First-principles data

Formula, Space group, System, Theory, Remark, Result
reaction TiO(CH3CH(CH3)O)2* → Ti(CH3CH(CH3)O)2* + O* on N/Ti-terminated TiN(100), -, -, optB88-vdW//rev-vdW-DF2, the same calculation in rev-vdW-DF2 missed its lab check, reaction barrier measured from the adsorbed reactant 2.55 eV
Ni(dmap)2 + CH3 → Ni(CH3N(CH3)CH2CH(CH2)O)(dmap) + CH4 in the gas phase, -, dmap: 1-dimethylamino-2-propoxide, transition-state theory with Eckart tunneling on r2SCAN-D4//ωB97X-D3(BJ), not checked against measurements, log10(k∞/cm³ molecule⁻¹ s⁻¹) at 100 °C -17.7; log10(k∞/cm³ molecule⁻¹ s⁻¹) at 200 °C -16.9; log10(k∞/cm³ molecule⁻¹ s⁻¹) at 300 °C -16.3; log10(k∞/cm³ molecule⁻¹ s⁻¹) at 400 °C -15.8
monoclinic hafnium(IV) oxide, -, "(Sr_Hf + W_Hf) complex, charge +1, spin 1/2, about C1 symmetry, nucleus: W with 7 O at 1.80 to 2.24 Å, part of the defect, 3.87 Å from the atom with the most spin", PBEsol on HSE06 geometries, this charge is never the stable one, atomic spin population (Voronoi partitioning) -0.001 electrons
amorphous gallium-zinc oxide (2:1 Ga:Zn), -, "Zn atom (bonded to 4 O; 3.73 Å from the defect) at an O vacancy (charge +2; the missing O was bonded to 2 Ga and 1 Zn; nearest metals Zn at 2.6 Å, Zn at 3.0 Å, Ga at 3.1 Å, Ga at 3.2 Å and Ga at 3.6 Å)", LAK on r2SCAN geometries, such values missed their lab check; a learned potential made the glass, ⁶⁷Zn quadrupolar coupling constant C_Q -17.9 MHz
gaseous WCl5(OSiMe3), -, name: pentachloro(trimethylsiloxo)tungsten, ωB97M-V//ωB97X-D3(BJ), -, W 5d character of the excess-electron orbital in the relaxed anion 63 %; Cl 3p character of the excess-electron orbital in the relaxed anion 33 %; √⟨r²⟩ of the excess-electron orbital at the anion's equilibrium structure 1.8 Å
GeS2 in the amorphous state, -, "reaction Ge-S + H2 → Ge-H + H-S of one molecule with one Ge-S bond, single 2.25 Å bond picked for low TS energy, attacked Ge 4-fold coordinated by S, leaving S 2-fold coordinated by Ge, bond angle at that S 104°", r2SCAN+rVV10, a learned potential made the glass; other bonds change too; the molecule is no longer intact at the start; includes a lasting rearrangement of the glass, ΔE_ZPE (free gas + empty glass → pre-reactive complex) 0.02 eV
orthorhombic (Pca2_1) HfO2(001) ferroelectric capacitor with Ti-terminated TiN(111) electrodes at zero bias, -, "8 cation planes thick, rock-salt TiN strained to fit the film, abrupt single-domain model, polarization counted from cubic fluorite, with 1 O added for each outermost cation at its top interface", spin-polarized r2SCAN+rVV10 on geometries relaxed without spin, not checked against measurements, Eup − E_down per unit area -0.38 J/m^2
"β-Ga2O3(010), fluorinated to 2.9 nm⁻² terminal and 8.7 nm⁻² bridging F", -, "Cl atom (bonded to 2 Ga of the surface) of reacted SiMe3Cl (split into C3H9Si (on F) and Cl (on Ga)), adsorption density 0.73 nm⁻²", HSE06 ΔSCF on r2SCAN+rVV10 geometries, "its lab check passed, but had no case like this; the surface is metastable, as it has a lower form; other products may be lower", "Cl 2p3/2 binding energy (referenced to the vacuum level of the adsorbate-free surface, calibrated to one measured line) 206.69 eV"
In2O3 in the amorphous state, -, "O atom (bonded to 4 In; 2.87 Å from the defect) at an O vacancy (charge +2; the missing O was bonded to 4 In; nearest metals In at 2.1 Å, In at 2.3 Å, In at 2.6 Å, In at 2.7 Å and In at 3.3 Å)", HSE06 on r2SCAN geometries, such values missed their lab check; a learned potential made the glass, ¹⁷O quadrupolar coupling constant C_Q 2.79 MHz
clean Ge(001)-(2×1) surface, -, "reaction H2S(g) → SH* + H* (dissociative adsorption) at neighbouring atoms of two dimers in one row (bare Ge and bare Ge), surface cell area 2.56 nm²", RPBE//r2SCAN+rVV10, not checked against measurements, E_ads before reaction (negative = bound) -0.26 eV; E_rxn (product vs. separated reactants) -0.84 eV
α-cristobalite SiO2(101) with 4.9 single silanols per nm², -, "band of the O-H stretch of weakly hydrogen-bonded OH bonded to Ga and Si (one mode per cell) at the reacting site before the step Ga-O-H* + HfCl4 → Ga-O-HfCl3* + HCl (earlier: GaMe3 binds at O-H and loses Me as CH4, then H2O replaces the grafted group's Me with OH, releasing CH4 (twice)), 1.6 nm² cell", rev-vdW-DF2, -, mean internuclear distance r of the bonds taking part in the stretch 0.990 Å
GaN(0001) with Cl at three quarters of a monolayer relative to the top Ga layer, -, "etch step *GaCl2 + *N + HF(g) + HF(g) → *GaCl2-F + *N-H + HF(g), where F is shared with Ga and Ga (HF splitting its H-F bond over GaCl2 and N, with a second HF as the proton's relay), surface unit cell of 1.05 nm²", HSE06-D3(BJ)//r2SCAN+rVV10, not checked against measurements; other bonds change too; the polar slab has an unscreened field, "overall reaction energy at the most favorable site found, separated reactants to separated products 0.57 eV"
NbB2, P6/mmm, "W migration by the vacancy mechanism, on Nb's site, paired with a vacancy of Nb", r²SCAN, -, "net atomic charge of W from Bader analysis, lowest-energy state 1.13 e; μ(W) in the lowest-energy state 0 μ_B; relaxation volume in the lowest-energy state -6.5 Å3; shortest W-B distance in the lowest-energy state 2.39 Å; shortest W-Nb distance in the lowest-energy state 3.07 Å"
H-capped 4H-SiC(11-20), -, "reaction AlCH3(g) + H* → AlH(CH3)* (insertion in a surface bond) at a surface Si atom, 1.07 nm² surface cell", HSE06-D3(BJ)//r2SCAN+rVV10 with a ωB97M-V cluster correction, not checked against measurements, barrier height ΔE‡ referenced to the adsorbed reactant state 1.33 eV; ETS relative to the separated reactants 0.77 eV; reverse barrier 1.86 eV; overall barrier Eb (biggest climb from any state to a downstream state in the energy diagram) 1.33 eV
"wz-GaN:Li,Ta with 4.17% Li and 4.17% Ta as percentages of all cation sites", -, "0 GPa, Ga44Li2Ta2N48 quasirandom supercell, single configuration", r²SCAN, the same calculation in r2SCAN+rVV10 missed its lab check, "ε∞,⊥ 5.49; high-frequency dielectric constant parallel to the c axis 5.69"
amorphous indium-zinc oxide (2:1 In:Zn), -, "In atom (bonded to 6 O; 3.48 Å from the defect) at an O vacancy holding one H (charge +1; as H on metal; the missing O was bonded to 1 In and 2 Zn; nearest metals Zn at 1.9 Å, In at 1.9 Å, Zn at 2.4 Å, In at 3.4 Å and In at 3.5 Å)", LAK on r2SCAN geometries, "such values missed their lab check, which had only other elements; a learned potential made the glass", ¹¹⁵In nuclear quadrupole coupling constant (C_Q) -135 MHz